Computed values

According to r2SCAN, Co1 Hf3 Nb1 Ru3 (Amm2, orthorhombic) has a formation energy of -0.64 eV/atom.
At the r2SCAN level, Ba1 Ga2 Se2 Te2 (Cccm, orthorhombic) shows a static dielectric constant of 10.5.